{"compound": "hydrogenated silicon nitride glass (SiN:H, H atomic fraction 20%) represented by Si44N62H26", "system": "one HF molecule", "method": "r2SCAN on r2SCAN+rVV10 geometries", "remark": "not checked against measurements; the glass is a bond-switching model; for the intact gas, which may also react with the glass", "solution energy at the lowest site (from the free gas, negative if bound, median over 5 cells) [eV]": -0.62}
{"compound": "hydrogenated amorphous silicon carbonitride (SiCN:H) with 39% H (modelled as Si36N22C28H54)", "system": "one Ne atom", "method": "rev-vdW-DF2 on r2SCAN+rVV10 geometries", "remark": "not checked against measurements; the glass is a bond-switching model", "solution energy at the lowest site (from the free gas, negative if bound, median over 5 cells) [eV]": -0.09}
{"compound": "amorphous SiOCN with 11% H (modelled as Si40O40N18C10H14)", "system": "one HF molecule", "method": "rev-vdW-DF2 on r2SCAN+rVV10 geometries", "remark": "not checked against measurements; the glass is a bond-switching model; for the intact gas, which may also react with the glass", "solution energy at the lowest site (from the free gas, negative if bound, median over 5 cells) [eV]": -0.69}
{"compound": "amorphous Nb2O5", "system": "one Ne atom", "method": "r2SCAN on r2SCAN+rVV10 geometries", "remark": "not checked against measurements; a learned potential made the glass", "solution energy at the lowest site (from the free gas, negative if bound, median over 5 cells) [eV]": -0.03}